With RPBE, we obtain for Ta replacing Si at the coincidence-lattice interface between Si-terminated CoSi2(111) and β-Si3N4(0001) (one solute atom per 0.49 nm², matched at 4:1 surface cells, rotated by 0°, Si3N4 strained by -1.2% and -1.2%) (remark: not checked against measurements; an idealized interface, with no sites tried inside the Si3N4; depends on the coverage, as the cell is narrow) an E_seg,min (from a substitutional site in bulk CoSi2, negative if bound) of -0.08 eV.

Calculations on an In atom (neighbours O at 2.14, 2.15, 2.17, 2.21 and 2.21 Å; H at 1.87 Å; nearest metal Ga at 3.08 Å; 1.87 Å from the defect) at an O vacancy holding one H (charge +1; as H on metal; the missing O was bonded to 2 In and 1 Ga; nearest metals In at 1.9 Å, In at 2.1 Å, Ga at 2.7 Å, Ga at 3.1 Å and Ga at 3.4 Å) in amorphous multicomponent oxide with In, Ga and Zn cations in a mole ratio of 3:2:1 with HSE06 on r2SCAN geometries (remark: such values missed their lab check, which had only other elements; a learned potential made the glass; the sign means little, as η is near 1) yield a C_Q (e²qQ/h) of ¹¹⁵In of 125 MHz and an EFG tensor asymmetry of 0.94.

Calculations on the gas-phase reaction HfEt(OMe)3 → Hf(OMe)3 + Et with ωB97M-V//PBE0-D3(BJ) (remark: not checked against measurements) yield a Δ_rG (700 K, 1 bar) of 163 kJ/mol.

Calculations on a Ni interstitial (Ni_i) in As1 Ga1 (neutral) with HSE06 (partly with r2SCAN force constants) + T-matrix (remark: not checked against measurements) yield a lowest resonance frequency in phonon scattering from the phase shifts, including broad resonances of 1.8 THz.

With PBEsol, we obtain for Pd-site Sn impurity at the edge dislocation (b = 1/2⟨110⟩) in Pd [Fm-3m, cubic] (Burgers vector 1/2⟨110⟩, line along ⟨112⟩, glide plane (111), one defect per 9.5 Å of line) a shortest bond length of Sn at the dislocation core of 2.70 Å, a Löwdin charge on Sn at the dislocation core of -0.17 e, a distance of the lowest-energy site from the dislocation core centre of 3.5 Å and a percentage excess in Voronoi volume at its preferred site in the pristine core of 3.8 %.

Calculations on grain boundary diffusion of Al along the Σ5 (310)[001] symmetric tilt grain boundary in fcc Rh with RPBE (remark: the same calculation in r2SCAN missed its lab check) yield a migration energy of the substitutional aluminum–rhodium vacancy complex along [001] of 0.82 eV, a migration energy of the substitutional aluminum–rhodium vacancy complex along [1-30] of 0.83 eV and an E_m^[1-30] (Al interstitial/interstitialcy) of 1.85 eV.

Calculations on a Nb dopant on an Al site (NbAl) in YAG (Y3Al5O12) [Ia-3d, cubic] (on the 16a site with 6 O neighbours at a mean 1.92 Å) with HSE06 (remark: less sure for a partly filled d or f shell; the host's gap may be too narrow) yield a (2+/1+) defect level above the top of the valence band of 3.75 eV, a (2+/1+) defect level below the bottom of the conduction band of 2.53 eV, a (1+/0) defect level above the top of the valence band of 4.79 eV, a (1+/0) defect level below the bottom of the conduction band of 1.50 eV, a (0/1-) defect level above the top of the valence band of 5.75 eV and a (0/1-) defect level below the bottom of the conduction band of 0.54 eV.

Calculations on an antipolar o-Hf0.5Zr0.5O2 (011) film (Pbca, freestanding, 12 cation layers thick) (indexed on a 10.0 × 5.2 × 5.1 Å cell, Hf and Zr in alternate planes, bare) with r2SCAN+rVV10 (remark: not checked against measurements; the k-mesh can miss a band edge) yield a surface ionization potential on the side where the vacuum level lies higher of 6.64 eV, an ionisation potential referenced to the lower of the two faces' vacuum levels of 6.51 eV, an electron affinity of the surface with the higher vacuum level of 2.45 eV, a lower-vacuum-level-side electron affinity of 2.33 eV and a theoretical energy gap (counting any surface states) of 4.19 eV.

Calculations on an N atom (in C12H31GaN3; bonded to 2 C and Ga; accepting an H bond from O) of reacted Ga(NEt2)3 (turned into C12H31GaN3 (with H from the slab, on O)) on hydroxylated α-cristobalite SiO2(101) (single silanols, 4.9 OH/nm²) (coverage 0.61 per nm²) with PBEsol ΔSCF on r2SCAN+rVV10 geometries (remark: not checked against measurements; other products may be lower) yield a core-level N 1s binding-energy shift (relative to N bonded to 2 C and Ga in gaseous Ga(NEt2)3) of 0.52 eV.

With r2SCAN+rVV10, we obtain for a surface O atom (bonded to H and In, and to Ga of the adsorbate; donating an H bond to O; 2.0 Å below the adsorbate-free surface's top heavy atom) beside the adsorbed product of the step O-H* + O-GaEt2* → (O)2GaEt* + C2H6 (earlier: GaEt3 binds at O-H and loses Et as C2H6) on non-crystalline InGaZnO4 carrying 6.9 OH per nm² of surface (coverage 0.86 per nm²) (remark: one small patch, and a learned potential made the glass; the surface is metastable, as it has a lower form; the product may have lower forms) a bonded O–H distance of 0.99 Å, a bonded O–In distance of 2.34 Å, an O(surface)-Ga(adsorbate) bond distance of 1.94 Å and a H-to-acceptor separation in the H bond donated to oxygen of 1.71 Å.

Calculations on a vanadium dopant on a Sc site in cubic Sc2O3 [Ia-3, cubic] (on the 24d site with 6 O neighbours at a mean 2.12 Å) with HSE06 (remark: less sure for a partly filled d or f shell; the host's gap may be too narrow; this method missed its lab check) yield a (2+/1+) defect level above the top of the valence band of 1.67 eV, a (2+/1+) defect level below the bottom of the conduction band of 4.05 eV, a (1+/0) defect level above the top of the valence band of 2.61 eV, a (1+/0) defect level below the bottom of the conduction band of 3.11 eV, a (0/1-) defect level above the top of the valence band of 4.49 eV and a (0/1-) defect level below the bottom of the conduction band of 1.22 eV.

Calculations on the vapor-phase exchange reaction [Rh(acac)(cod)] + BCl3 → [Rh(cod)Cl] + BCl2OC(CH3)(CHC(CH3)(O)) (acac: acetylacetonate, cod: 1,5-cyclooctadiene) with transition-state theory with Eckart tunneling on r2SCAN-D4//ωB97X-D3(BJ) (remark: not checked against measurements; overstated, as the saddle lies below the reactants) yield a log10 k at 100 °C (high-pressure limit, k in cm³ molecule⁻¹ s⁻¹) of -14.8, a log10 k at 200 °C (high-pressure limit, k in cm³ molecule⁻¹ s⁻¹) of -14.9, a log10 k at 300 °C (high-pressure limit, k in cm³ molecule⁻¹ s⁻¹) of -15.0 and a log10 k at 400 °C (high-pressure limit, k in cm³ molecule⁻¹ s⁻¹) of -15.0.

Calculations on In on Ga's site next to a vacancy of Ga in beta-Ga2O3 [C2/m] (charge -2, spin 1/2, on the Ga site with 4 O at a mean 1.84 Å and the Ga site with 6 O at a mean 2.00 Å, about Cs symmetry, nucleus: Ga with 4 O at 1.83 to 1.87 Å, 4.29 Å from the atom with the most spin) with HSE06 (remark: the isotropic part lacks core polarization) yield an isotropic hyperfine parameter a(⁶⁹Ga) of -4.15 MHz and a Ga-69 dipolar hyperfine constant A_dip (A∥ = A_iso + 2A_dip) of 0.37 MHz.

Calculations on one H atom on free-standing single-layer 1H-MoS2 with an opposite-face S divacancy of minimal separation (at the transition state for passing through) with rev-vdW-DF2 on r2SCAN+rVV10 geometries yield a total magnetic moment μ_tot (spin contribution) of 1 Bohr magnetons.

Calculations on thermal ALD of NiAl on Al/Ni-terminated NiAl(110) from NiCp(NO), then AlH3(N(CH3)3) (doses: 10 Pa for 2 s then 100 Pa for 10 s, with 5 s purges) with a mean-field microkinetic model on r2SCAN+rVV10//rev-vdW-DF2 (worse than guessing on published processes) (remark: this model missed its lab check; the model has no sink for the precursor's carbon, so any that stays limits growth; saturation is unsure, as dense layers rebuild the surface; the cycles deposit an excess of the co-reactant's metal, with solid Al2O3 favoured; the co-reactant alone keeps depositing its own metal) yield a net areal density of Ni atoms added per cycle at 400 °C of 0.016 atoms/nm².

Calculations on Ir(hfac)(CO)2* → Ir(CF3C(O)CC(CF3)O)(CO)2* + H* on Ir(111) with 11.2 Al atoms nm⁻² preadsorbed (1.61 nm² cell, hfac: hexafluoroacetylacetonate) with harmonic transition-state theory on optB88-vdW//rev-vdW-DF2 (remark: the same calculation in rev-vdW-DF2 missed its lab check on clean surfaces' barriers; the surface itself rearranges; it may split as it lands; the layer rearranges into a higher form than its reference, and a lower one may exist; the search may have missed a lower arrangement of the layer; only an estimate, as no saddle converged; may be too fast, as any rise to the separated fragments isn't counted; further bonds break past the saddle) yield a base-10 logarithm of the forward reaction rate constant in s⁻¹ at 200 °C of -8.8, a base-10 logarithm of the forward reaction rate constant in s⁻¹ at 300 °C of -4.8 and a base-10 logarithm of the forward reaction rate constant in s⁻¹ at 400 °C of -2.0.

Calculations on a C atom (bonded to H and 2 C, and to 2 W of the surface) of intact adsorbed tricarbonyl(1,3-cyclohexadiene)ruthenium on bare W(110) slab (coverage 0.88 per nm²) with PBEsol ΔSCF on r2SCAN+rVV10 geometries (remark: its lab check passed, but had no case like this; partly dissociated, with a bond stretched by over 18%) yield a C 1s binding energy (referenced to the Fermi level, calibrated to one measured line) of 284.59 eV.

With r2SCAN ΔSCF on r2SCAN+rVV10 geometries, we obtain for a surface Si atom (bonded to 4 Si, and to Cu of the adsorbate; 1.2 Å below the adsorbate-free surface's top heavy atom) beside the adsorbed product of the step Si-H* + Cu(hfac)2 → Si-Cu(hfac)* + Hhfac on silicon (100) surface in the 2×1 reconstruction with one hydrogen atom bonded to each dimer atom (coverage 0.85 per nm²) (remark: its lab check passed, but had no case like this; the product may have lower forms) a binding energy E_b of the silicon 2p3/2 level with respect to the vacuum level of the surface without adsorbates (calibrated to one measured line) of 104.13 eV, a Si 2p3/2 CLS relative to the substrate component of 0.28 eV, an initial-state contribution to the Si 2p3/2 core-level shift relative to the substrate peak of 0.25 eV and a Si 2p3/2 XPS shift due to final-state effects, measured from the substrate's own peak of 0.03 eV.

Calculations on an ordered monolayer of the sulfonic acid C10H5F17O3S (R-SO3H → RSO3* + H*, R = 1H,1H,2H,2H-perfluorodecyl, H* on a surface anion) on bare monoclinic ZrO2(-111) with BEEF-vdW on rev-vdW-DF2 geometries (remark: not checked against measurements; a small difference, which magnifies errors) yield a reaction energy per additional molecule as coverage goes from 2.25 to 3.38 nm⁻² (negative if favourable) of -2.6 eV.

Calculations on a Ta atom (bonded to 5 N at 2.06 to 2.38 Å; 2.1 Å from the defect's centre; in the electrode's outer plane) at an O vacancy (1.9 Å into the monoclinic HfO2(001) from the electrode's outer plane) in a stack of m-phase HfO2(001) contacted on both sides by TaN(001) with PBEsol ΔSCF on r2SCAN geometries (remark: atoms' shifts narrowly missed their lab check; one small model of the interface; the stack has a lower, rebuilt form; atoms move off their sites) yield a Fermi-referenced Ta 4f binding energy of the solid minus the vacuum-referenced value for TaF5 gas of -11.58 eV, a Ta 4f CLS vs. the average BE in the defect-free electrode interior of -0.07 eV, a Ta 4f initial-state shift with respect to the average binding energy in the electrode interior of the defect-free stack of -0.11 eV and a core-hole relaxation part of the Ta 4f chemical shift with respect to the average line inside the electrode in the pristine structure of 0.04 eV.

Calculations on C on O's site next to Ga on Al's site in α-Al2O3 [R-3c] (charge +3, spin 1/2, about C1 symmetry, nucleus: O with 1 C at 1.40 Å and 3 Al at 1.90 to 2.21 Å, 1.4 Å from the atom with the most spin) with HSE06 yield an oxygen-17 hyperfine interaction tensor eigenvalue closest to zero of 5.32 MHz, an intermediate-magnitude principal value of the ¹⁷O hyperfine tensor of 6.76 MHz, a largest-magnitude principal value of the ¹⁷O hyperfine tensor of -40.4 MHz and a core spin-polarisation contribution to A_iso(¹⁷O) of 10.9 MHz.

Calculations on a near-interface V_Si in the Si(001)/SiO2 system, interface model 3 (7.6 Å into the Si from interface 1, at a site bonded to 4 Si) with HSE06 (remark: one site in one model; this method missed its lab check) yield a defect level for the vertical transition from charge +1 to 0, measured from the silicon valence band edge of 0.33 eV, a relaxation energy after the vertical transition from charge +1 to 0 of 0.19 eV and a 1D configuration coordinate offset ΔQ, charge states +1/0 of 8.2 amu^½ Å.

With r2SCAN+rVV10, we obtain for a free-standing (110) film of 8 cation layers cut from tetragonal (P42/nmc) HfO2 (indexed on a 3.6 × 3.6 × 5.2 Å cell, bare) (remark: not checked against measurements; it may have no barrier to the lower form; only metastable; the k-mesh can miss a band edge) a surface ionization potential on the side where the vacuum level lies higher of 7.54 eV, an ionisation potential referenced to the lower of the two faces' vacuum levels of 7.46 eV, an electron affinity of the surface with the higher vacuum level of 3.44 eV and a lower-vacuum-level-side electron affinity of 3.36 eV.

With harmonic transition-state theory on RPBE//rev-vdW-DF2, we obtain for the reaction HCOOH* → HCOO* + H* on Mo(321) precovered with 7.2 Cl per nm² (1.11 nm² cell) (remark: the layer rearranges into a higher form than its reference, and a lower one may exist; the reactant is unbound in this method, so this means little) a base-10 logarithm of the forward reaction rate constant in s⁻¹ at 200 °C of 13.0, a base-10 logarithm of the forward reaction rate constant in s⁻¹ at 300 °C of 13.1 and a base-10 logarithm of the forward reaction rate constant in s⁻¹ at 400 °C of 13.1.